Calculations on perovskite SrBiO₃ (biaxially strained by +1.5% in the (010) plane) with GGA-PBEsol yield a strong-absorption onset (α = 10 μm⁻¹) of 1.071 eV, a reflectivity R(λ = 589 nm) of 14.78 %, an index of refraction n for 589 nm light of 2.196, an optical constant k at λ = 589 nm of 0.305, an index of refraction n for 193 nm light of 1.686 and an optical constant k at λ = 193 nm of 1.452.
Calculations on orthorhombic C₃H₅P₃O₈ [Cmc2₁, No. 36] with rVV10 yield a mean atomic volume of 10.2 A^3/atom.
With RPA@PBEsol, we obtain for Ag3In2 [P-3m1] (remark: doubtful: it includes the strain energy of another functional's geometry) an E_f of 0.00 eV per atom.
Calculations on L10 FeNi with N12-SX yield a calculated band gap E_g of 0.00 eV.
With HSE, we obtain for tetragonal ScIrCoB₂ [I4̄m2, No. 119] a density of electronic states g(E) within roughly 0.2 eV on either side of the Fermi level of 0.285 states/eV per atom, a polycrystalline shear modulus in the Voigt-Reuss-Hill approximation of 134.2 GPa, a Hill-averaged Young's modulus of 328.1 GPa, an elastic stiffness constant C11 of 391.5 GPa, an elastic stiffness constant C12 of 147.9 GPa and an elastic stiffness constant C13 of 110.9 GPa.
Calculations on LaRuMnSi2 [C2] with MACE-MPA-0 (machine-learned potential) yield a K_0 of 102 GPa.
Calculations on a nanosheet of titanium disulfide (cell parameters taken from HfS₂) with GGA-PBEsol yield a calculated minimum direct band gap of 0.558 eV.
Calculations on cubic Au₂CuGa [Fm3̄m, No. 225] with r2SCAN+rVV10 yield a density of electronic states g(E) within roughly 0.2 eV on either side of the Fermi level of 0.266 states/eV per atom and a mean magnitude of the group velocity on the Fermi surface of 12.68 10⁵ m/s.